At the r2SCAN meta-GGA level, an O atom (bonded to 1 In, 1 Ga and 2 Zn; 2.63 Å from the defect) at an O vacancy with one H 3.5 Å away (charge -1; as H on metal; the missing O was bonded to 3 In and 1 Zn; the metals nearest to the vacant site are Zn at 1.5 Å, Zn at 1.7 Å, Zn at 1.8 Å, Zn at 2.4 Å and Zn at 3.2 Å) in non-crystalline InGaZnO4 (remark: not checked against measurements; a learned potential made the glass; metals trap two of the electrons, and in HSE06 such forms are almost never as stable as charge +1; includes a lasting rearrangement of the glass; without the cell's charged background, about 0.2 eV higher per unit of positive charge; with the core hole its sign may differ) shows an initial-state O 1s binding-energy shift (relative to its element's mean in the defect-free film) of 0.37 eV and an initial-state O 1s binding-energy shift (relative to the same atom without the defect) of 0.16 eV.
According to r²SCAN molecular dynamics, one impact of a neutral 50 eV Ar atom on clean W(110) surface (at normal incidence, aiming point 0.1 Å from the center of the largest gap between surface atoms, line of incidence 1.57 and 1.73 Å from two surface W atoms, substrate at 0 K, depths relative to the highest substrate atom, positive into the substrate) (remark: one trajectory, not a mean) has a distance from the projectile to its nearest atom (at 141.6 fs) of 4.66 Å.
At the HSE06 hybrid DFT level, the Sc-Y pair (ScHf–YHf) in monoclinic hafnium(IV) oxide (charge -1, spin 1/2, about C1 symmetry, nucleus: Y with 7 O at 2.18 to 2.37 Å, part of the defect, 3.63 Å from the atom with the most spin) (remark: this charge is never the stable one; the isotropic part lacks core polarization) shows a principal ⁸⁹Y hyperfine value (smallest in size) of 0.46 MHz, a principal ⁸⁹Y hyperfine value (middle in size) of 0.51 MHz and a principal ⁸⁹Y hyperfine value (largest in size) of 0.66 MHz.
According to r²SCAN+rVV10, an anatase TiO2 supercell of 16 formula units with 1 Dy and 1 Ta substituting for Ti (lowest-energy configuration found, zero stress, space group P1) (remark: not checked against measurements) has a shortest lattice constant of 3.806 Å, a middle lattice constant of 3.808 Å, a longest lattice constant of 9.718 Å, a volume per formula unit of 35.21 Å³ and a largest displacement from an ideal site of 0.26 Å.
According to RPBE//rev-vdW-DF2, the elementary step *SiFI2 → *SiFI + *I on tetragonal-phase MoSi2(110) with mixed Mo/Si termination has an activation barrier from the adsorbed reactant of 0.15 eV.
According to r2SCAN meta-GGA, an O atom (of a hydroxyl; neighbours In at 2.18 Å (which has 5 O), In at 2.30 Å (6 O), In at 2.31 Å (5 O); H at 0.973 Å; 0.97 Å from the defect) at an O vacancy holding two H (charge +2; as one H on metal and a hydroxyl; the missing O was bonded to 1 In, 2 Ga and 1 Zn; nearest metals Ga at 1.7 Å, Zn at 2.0 Å, In at 2.2 Å, Ga at 2.9 Å and In at 3.8 Å) in amorphous In-Ga-Zn oxide (In:Ga:Zn = 2:1:1) (remark: such values missed their lab check; a learned potential made the glass) has a quadrupole coupling C_Q of ¹⁷O of -6.48 MHz and a field-gradient asymmetry η of 0.45.
According to HSE06-D3(BJ)//r²SCAN+rVV10, the etch step F2(g) → F (on its neighbour Si) + F (on the site's own Si), with the surface's Si-Si and Si-Si (the named bond) parted, and Si-Cl formed (the first reaction of F2 near the Si-Si back bond of (*Si)2SiCl2; once the site has reacted with 1 Cl2) on (111) surface of silicon with one Cl atop every top-layer Si atom (1.15 nm² supercell) (remark: not checked against measurements; an adsorbed atom starts beneath the surface; includes the strain of a crowded layer) has an adsorption energy before reaction (negative if bound) of -0.02 eV and a reaction energy (from the separated reactants to the product) of -7.16 eV.
At the DD-r²SCAN level, a vacancy of C next to a vacancy of Si in 4H-SiC [P63mc] (in its lowest form at each charge) (remark: the spin is unsure; not checked against measurements) shows a lowest principal value of the elastic dipole (positive if it expands the crystal) (charge +1, Fermi level at the valence band top) of -2.8 eV, a middle principal value of the elastic dipole (positive if it expands the crystal) (charge +1, Fermi level at the valence band top) of 0.2 eV and a highest principal value of the elastic dipole (positive if it expands the crystal) (charge +1, Fermi level at the valence band top) of 5.1 eV.
At the r²SCAN molecular dynamics level, one impact of a neutral 5 eV Cl atom on reconstructed bare β-Si3N4(0001) (along the surface normal, targeted 0.1 Å off the highest Si atom, path 0.10 Å from Si (0.6 Å below the top) and 1.66 Å from N (at the top), 0 K slab) (remark: one trajectory, not a mean) shows a kinetic energy of the atoms that stay (at the run's end, after 251 fs) of 1.51 eV, a gain in potential energy (at the run's end, after 251 fs) of 0.29 eV and an energy carried off by the damping that stands for the surrounding solid (at the run's end, after 251 fs) of 3.27 eV.
According to RPBE//rev-vdW-DF2, the reaction Ti(CH3CH(CH3)O)2* + H* → Ti(CH3CH(CH3)O)* + CH3CH(CH3)OH* on Si/Ti-terminated Ti5Si3(0001) (remark: this method puts whole depositions too far uphill; the program warned about an electronic state) has a reaction energy (each species adsorbed separately) of 2.15 eV.
At the r2SCAN meta-GGA level, an O atom (bonded to 1 In, 1 Ga and 1 Zn; 3.10 Å from the defect) at an O vacancy holding two H (charge 0; as two H on metals; the missing O was bonded to 2 Ga and 1 Zn; nearest metals Ga at 1.7 Å, Zn at 2.6 Å, Ga at 2.6 Å, Ga at 3.1 Å and Ga at 3.1 Å) in amorphous mixed oxide of indium, gallium and zinc in the atomic proportions 1:2:1 (remark: such values missed their lab check; a learned potential made the glass; includes a lasting rearrangement of the glass) shows a quadrupole coupling C_Q of ¹⁷O of 5.54 MHz and a field-gradient asymmetry η of 0.52.
At the r²SCAN+rVV10 level, one Ar atom in glassy GeO2 (site of lowest insertion energy in one supercell, nearest atom of the unperturbed glass 3.25 Å from its center, tightest contact Ar–O 3.29 Å) (remark: not checked against measurements; a learned potential made the glass) shows a solution energy (from the free gas, negative if bound) of -0.31 eV and a zero-point correction to the solution energy of 0.01 eV.
At the ωB97M-V/SMD//B3LYP-D4 level, the third transition state in the aqueous cleavage of the Si-N bond of Si(NH2)2(OH)-NH2 (a cluster model of silicon nitride) by two HF (3 further explicit waters, etchant at 1 mol/L, its parts already together, associative path; at this point: Si-N breaks) shows a Si-N Wiberg bond order (bond to the leaving group) of 0.07, an intrinsic atomic orbital charge on the central Si of 1.93 e and an intrinsic atomic orbital charge on the leaving N of -0.86 e.
At the PBEsol on HSE06 geometries level, the Ca-F pair (Ca_Ga–F_i) in gallium mononitride (GaN) (charge -1, spin 1/2, about C1 symmetry, nucleus: F with 3 Ga at 2.00 to 2.19 Å, 1 Ca at 2.19 Å and 1 N at 2.25 Å, part of the defect, 2.25 Å from the atom with the most spin) (remark: in a test radical the isotropic part was over 25% off the all-electron value) shows an isotropic ¹⁹F hyperfine coupling a of 27.5 MHz and an axial ¹⁹F hyperfine coupling b (A∥ = a + 2b) of 90.1 MHz.
At the rev-vdW-DF2 level, one Mn adatom on monolayer WSe2 stretched biaxially by 1.5% (remark: the same calculation in r2SCAN+rVV10 missed its lab check on metal adatoms; a closer site of lower spin may have been missed) shows an adsorption energy from the free atom (negative if bound) of -0.478 eV.
According to r²SCAN on HSE06 geometries, Hf on Zr's site next to Nb on Zr's site in monoclinic ZrO2 [P21/c] (charge -1, spin 1, about C1 symmetry, nucleus: Hf with 7 O at 2.06 to 2.25 Å, part of the defect, 4.06 Å from the atom with the most spin) (remark: hardly checked against measurements for such a metal; the isotropic part lacks core polarization) has an isotropic ¹⁷⁷Hf hyperfine coupling a of 2.50 MHz and an axial ¹⁷⁷Hf hyperfine coupling b (A∥ = a + 2b) of 0.28 MHz.
At the r2SCAN meta-GGA level, an In atom (with a share of the trapped electrons; neighbours O at 2.14, 2.23, 2.42 and 2.47 Å; nearest metal Zn at 2.71 Å; 4.24 Å from the defect) at interstitial H (charge -1; as a hydroxyl; nearest metals Ga at 2.4 Å, Zn at 2.5 Å, Ga at 2.8 Å, In at 2.8 Å and Zn at 3.0 Å) in amorphous mixed oxide of indium, gallium and zinc in the atomic proportions 1:4:1 (remark: not checked against measurements; a learned potential made the glass; metals trap two of the electrons, and in HSE06 such forms are almost never as stable as charge +1; without the cell's charged background, about 0.2 eV higher per unit of positive charge; with the core hole its sign may differ) shows an initial-state In 1s binding-energy shift (relative to its element's mean in the defect-free film) of 0.01 eV and an initial-state In 1s binding-energy shift (relative to the same atom without the defect) of -0.28 eV.
At the CCSD(T)//ωB97X-D3(BJ) level, the gas-phase dissociative ionization e⁻ + GaBr3(OMe2) → GaBr3⁺ + Me2O + 2 e⁻ (remark: not checked against measurements) shows a thermochemical threshold energy at 0 K of 11.51 eV.
According to PBE0-D3(BJ) on r²SCAN+rVV10 geometries, the reaction Si-H + H2 → Si-H + H2 of one molecule with one Si-H bond in hydrogenated amorphous silicon carbonitride (SiCN:H) with 21% H (modelled as Si46N32C26H28) (at one 1.46 Å bond picked as typical, with the attacked Si bonded to 1 H and 3 N, and the leaving H to 1 Si) (remark: barely checked against measurements; the glass is a bond-switching model; other bonds change too; this glass's gap and easiest reactions may be those of defects; probably about 0.2 eV too low, to judge by coupled cluster on molecules) has a transition-state energy (relative to the free gas and the empty glass) of 2.45 eV and an activation barrier (from the molecule's lowest state beside the bond) of 2.41 eV.
According to RPBE//rev-vdW-DF2, the reaction SiH3SiHSiH2* → SiH2SiH* + SiH3* on Co/Si-terminated CoSi2(110) (remark: not checked against measurements) has a reaction energy (each species adsorbed separately) of -0.83 eV.
At the RPBE//rev-vdW-DF2 level, the reaction H2O* → OH* + H* on Al-terminated D023-ZrAl3(110) shows an activation barrier from the adsorbed reactant of 0.46 eV and an energy of the transition state relative to the gas-phase reactant of 0.16 eV.
According to r2SCAN meta-GGA, a Zn atom (bonded to 4 O; to 5 O without the defect; 2.26 Å from the defect) at interstitial H (charge -1; as a hydroxyl; nearest metals Zn at 2.3 Å, Zn at 2.3 Å, Zn at 2.4 Å, Zn at 2.6 Å and Zn at 2.9 Å) in amorphous Ga-Zn mixed oxide with a molar Ga-to-Zn ratio of 1:5 (remark: such values missed their lab check; a learned potential made the glass; it may ionize in a larger cell; metals trap two of the electrons, and in HSE06 such forms are almost never as stable as charge +1; includes a lasting rearrangement of the glass) has a quadrupole coupling C_Q of ⁶⁷Zn of 20.4 MHz and a field-gradient asymmetry η of 0.46.
At the r2SCAN meta-GGA level, an O atom (bonded to 1 Ga and 2 Zn; 3.15 Å from the defect) at an O vacancy (charge +2; the missing O was bonded to 2 Ga and 1 Zn; nearest metals Zn at 2.6 Å, Zn at 3.0 Å, Ga at 3.1 Å, Ga at 3.2 Å and Ga at 3.6 Å) in amorphous Ga-Zn mixed oxide with a molar Ga-to-Zn ratio of 2:1 (remark: not checked against measurements; a learned potential made the glass; without the cell's charged background, about 0.2 eV higher per unit of positive charge; with the core hole its sign may differ) shows an initial-state O 1s binding-energy shift (relative to its element's mean in the defect-free film) of -0.18 eV and an initial-state O 1s binding-energy shift (relative to the same atom without the defect) of 0.25 eV.
According to r²SCAN+rVV10, gadolinium and fluorine co-doped monoclinic Hf0.5Zr0.5O2 (P21/c) with cation-site and anion-site dopant fractions of 12.5% and 6.25% respectively (zero external stress, random alloy modelled by one Hf14Zr14Gd4O60F4 SQS) has an effective coordination number of Gd of 6.8, a mean bond length of Gd of 2.281 Å, an effective coordination number of Hf of 6.7, a mean bond length of Hf of 2.131 Å, an effective coordination number of Zr of 6.6 and a mean bond length of Zr of 2.141 Å.